Computed values

Compound; Symmetry; System; Functional; Remark; Result
Ba3In2O6; I4/mmm; F substituting for O (next to 1 In), 8.33% F; r2SCAN; doubtful; "total magnetization of the cell 0.111 μ_B; maximum atom-resolved spin moment 0.017 μ_B"
wurtzite BP; -; neutral phosphorus-site vacancy (V_P), periodic cell with 48 atoms; PBEsol; -; "total magnetization of the cell 0.999 μ_B; maximum atom-resolved spin moment 0.249 μ_B"
Be1 Br2; P3121; neutral interstitial bromine (Br_i), periodic cell with 27 atoms; LDA; -; "total magnetization of the cell 1 μ_B; maximum atom-resolved spin moment 0.301 μ_B"
Cr2 O4 Zn1; I41/amd; neutral oxygen-site vacancy (V_O), periodic cell with 28 atoms; r2SCAN; -; "total magnetization of the cell 0.000 μ_B; maximum atom-resolved spin moment 2.443 μ_B"
Br3 Cs2 I3 Mg2; Pm; tellurium replacing iodine (Te_I) (site 1 of 3), 16.7% Te doping; PBEsol; doubtful; "total magnetization of the cell 0.333 μ_B; maximum atom-resolved spin moment 0.141 μ_B"
Ge1 Mg1 N2; P3m1; neutral nitrogen-site vacancy (V_N) (next to 1 Ge), periodic cell with 36 atoms; r²SCAN+D3(BJ); doubtful; "total magnetization of the cell 0.144 μ_B; maximum atom-resolved spin moment 0.005 μ_B"
ordered HfS1.5Se0.5; P3m1; niobium replacing hafnium (Nb_Hf) (next to 6 S), -1.5% biaxial strain in the (0001) plane, 1/8 doping; LDA; doubtful; "total magnetization of the cell 0.001 μ_B; maximum atom-resolved spin moment 0.000 μ_B"
Pt1 Te2; -; phosphorus replacing tellurium (P_Te) in a sheet, 12.5% P doping; rSCAN; -; "total magnetization of the cell 0.958 μ_B; maximum atom-resolved spin moment 0.147 μ_B"
wurtzite AlP; P63mc; neutral aluminum-site vacancy (V_Al), periodic cell with 36 atoms; PBEsol; doubtful: the moment doesn't fit the electron count, so bands are partly filled on this k-mesh; "total magnetization of the cell 1.5 μ_B; maximum atom-resolved spin moment 0.270 μ_B"
Al2 N4 Nb1 O2 Ta1; P1; carbon replacing nitrogen (C_N) (site 3 of 4), sublattice concentration 1/12; PBEsol; -; "total magnetization of the cell 1 μ_B; maximum atom-resolved spin moment 0.349 μ_B"
cubic perovskite KMgF3; -; copper replacing magnesium (Cu_Mg), sublattice concentration 1/7; r2SCAN; -; "total magnetization of the cell 1 μ_B; maximum atom-resolved spin moment 0.792 μ_B"
Mg1 O1; -; neutral interstitial hydrogen (H_i), periodic cell with 32 atoms; PBEsol+D3; -; "total magnetization of the cell 1 μ_B; maximum atom-resolved spin moment 0.190 μ_B"
thiogallate-type CdAl2S4; -; neutral aluminum-site vacancy (V_Al) (site 1 of 2), periodic cell with 35 atoms; LDA; -; "total magnetization of the cell 1 μ_B; maximum atom-resolved spin moment 0.113 μ_B"
vacancy-ordered double perovskite Rb2TeCl6; -; neutral chlorine-site vacancy (V_Cl), periodic cell with 36 atoms; PBE; -; "total magnetization of the cell 1 μ_B; maximum atom-resolved spin moment 0.297 μ_B"
Sr2Ta2O7; Fd-3m; neutral O vacancy (next to 4 Sr), 44-atom cell; PBE; doubtful: the moment doesn't fit the electron count, so bands are partly filled on this k-mesh; "total magnetization of the cell 1.778 μ_B; maximum atom-resolved spin moment 0.053 μ_B"
LiSrTiH6; F-43m; Pt substituting for Ti, 1 in 4; r2SCAN; -; "total magnetization of the cell 4 μ_B; maximum atom-resolved spin moment 0.883 μ_B"
Ca1 O8 Ta2 Zr1; C2; tungsten replacing tantalum (W_Ta) (site 2 of 2), sublattice concentration 1/4; WC; -; "total magnetization of the cell 1 μ_B; maximum atom-resolved spin moment 0.673 μ_B"
Ga1 O3 Sc1; R3c; nitrogen replacing oxygen (N_O), 8.33% N doping; PBE; -; "total magnetization of the cell 0.997 μ_B; maximum atom-resolved spin moment 0.519 μ_B"
ordered W0.5Mo0.5O3; P4mm; niobium replacing tungsten (Nb_W), sublattice concentration 1/4; r2SCAN; doubtful; "total magnetization of the cell 0.111 μ_B; maximum atom-resolved spin moment 0.009 μ_B"
CaMg4Y; F-43m; Mn substituting for Mg, 1 in 16; PBEsol; doubtful; total magnetization of the cell 4.036 μ_B
CdZrCSe; P3m1; Ta substituting for Zr, 1 in 9; r2SCAN; -; "total magnetization of the cell 1 μ_B; maximum atom-resolved spin moment 0.134 μ_B"
C2 Hf1 Si1; P63mc; neutral interstitial hydrogen (H_i), biaxially strained by +0.8% in the (0001) plane (ordered-cell indices), supercell of 32 atoms; LDA; doubtful; "total magnetization of the cell 0.043 μ_B; maximum atom-resolved spin moment 0.005 μ_B"
RbPb2PBr2; P-6m2; Ge substituting for P, 1 in 4; PBE; doubtful: the moment doesn't fit the electron count, so bands are partly filled on this k-mesh; "total magnetization of the cell 0.558 μ_B; maximum atom-resolved spin moment 0.071 μ_B"
ordered InAs0.5Sb0.5; P3m1; neutral antimony-on-indium antisite defect (Sb_In) (next to 1 As and 3 Sb), periodic cell with 36 atoms; r2SCAN; doubtful; "total magnetization of the cell 0.487 μ_B; maximum atom-resolved spin moment 0.073 μ_B"